compound  space group  lab value  method  rigidity modulus [GPa]  modulus of elasticity [GPa]  Poisson's ratio ν  density [g/cm3]  bulk modulus (K) [GPa]  universal anisotropy index A^U
monoclinic CaIn2F6  C2/c  -  r²SCAN  27.3  72.6  0.33  4.97  68.7  0.60
monoclinic C8H10Cu2F4N4O2  P21/c  -  r2SCAN+rVV10  10.6  28.5  0.34  2.43  30.3  1.2
tetragonal SrIrGa  P4/nmm  -  r²SCAN  33.7  81.0  0.20  8.12  37.6  1.5
La3BiCu2O8  P4mm  -  r²SCAN  57.3  151  0.32  7.35  134  1.0
rhombohedral Cr3NbS8  R-3m  -  r²SCAN  25.1  64.6  0.29  3.71  51.1  0.19
trigonal Ti4Zn2CN  P-3m1  -  r²SCAN  89.1  221  0.24  5.41  142  0.41
monoclinic Ba7Au4O  C2/m  -  r²SCAN  8.5  22.8  0.34  6.68  24.2  3.0
tetragonal BaZn2AlSi  I4mm  -  r²SCAN  41.4  101  0.21  5.00  58.7  0.46
trigonal Y2Pd12Si7  P-3  -  r²SCAN  61.9  165  0.33  8.39  163  0.54
triclinic Ti5VS10  P-1  -  r²SCAN  45.3  108  0.19  3.43  54.9  0.51
hexagonal Ca3AuIn3Sn2  P-62m  -  r²SCAN  32.9  81.4  0.24  6.40  51.6  0.10
PrRhIn5  P4/mmm  -  r²SCAN  42.7  108  0.26  8.19  75.4  0.05
monoclinic dilithium oxalate  P21/c  -  r²SCAN  22.0  52.6  0.20  2.20  15.5  6.6
monoclinic Mg2Cu2In  C2/m  -  r²SCAN  30.9  81.2  0.31  5.49  70.1  1.1
rhombohedral BaPdPt2In4  R-3m  -  r²SCAN  28.6  75.3  0.31  9.70  63.5  2.8
rhombohedral LaYGeSe  R3m  -  r2SCAN+rVV10  40.3  101  0.25  5.78  67.0  0.91
tetragonal Hf3Rh  P4/mmm  -  r²SCAN  57.5  151  0.31  13.6  135  0.20
BaCa2CuF8  P-1  -  r²SCAN  24.7  65.3  0.32  4.01  55.2  2.1
Mg4Au3Ge  P4/mmm  -  r²SCAN  24.9  67.7  0.36  8.83  81.0  1.6
tetragonal LaSc4Au5  P4/mmm  -  r²SCAN  37.3  100  0.34  10.5  105  0.26
rhombohedral Ca2LaCu9  R-3m  -  r²SCAN  29.5  79.5  0.35  6.74  85.6  0.31
triclinic W2OF8  P1  -  r2SCAN+U+rVV10  15.8  39.7  0.25  6.12  21.2  3.2
monoclinic Li4(OH)3Cl  P21/m  -  r²SCAN  11.8  30.3  0.29  1.57  22.1  0.97
orthorhombic Rb5Cd2Tl11  Amm2  -  r²SCAN  7.4  18.9  0.28  7.28  14.1  0.55
RhPt3Al4  R3  -  r²SCAN  71.1  191  0.34  11.5  201  0.01
LaCoNiAs2  P4/nmm  -  r²SCAN  64.5  166  0.29  8.05  130  0.15
LiCu2O2  Pnma  -  r²SCAN  47.8  124  0.30  5.51  99.8  0.73
monoclinic La4NiS7  C2/m  -  r²SCAN  25.5  67.5  0.32  4.71  62.0  1.7
rhombohedral Pb2CoTeO6  R-3  Pb2CoTeO6 (cubic, Fm-3m): density 8.994 g/cm³ (single crystal, X-ray density from cell)  r2SCAN+U  26.4  74.5  0.41  8.95  138  9.6
β-mercury(II) chromate  -  HgCrO4 (monoclinic): density 6.06 g/cm³ (298 K)  r²SCAN  7.4  21.1  0.43  5.84  43.9  13
monoclinic CaLa7Sc8O24  Pm  -  r²SCAN  77.0  200  0.30  5.50  162  0.06
tetragonal CrRh5Pt2  I4/mmm  -  r²SCAN  139  352  0.27  14.2  253  0.34